DFT results

Q: What does r2SCAN on HSE06 geometries give for Al on Y's site next to Zr on Y's site in cubic Y2O3 (Ia-3) (charge 0, spin 1/2, on the Y site with 6 O at a mean 2.28 Å and the Y site with 6 O at a mean 2.28 Å, about C1 symmetry, nucleus: Y with 6 O at 2.22 to 2.46 Å, 3.79 Å from the atom with the most spin) (remark: hardly checked against measurements for such a metal; the orbital term is left out, and may be large; the isotropic part lacks core polarization)?
A: The isotropic HFCC of ⁸⁹Y is -43.1 MHz and the Y-89 axial HFCC b (A∥ = a$_{iso}$ + 2b) is -4.57 MHz.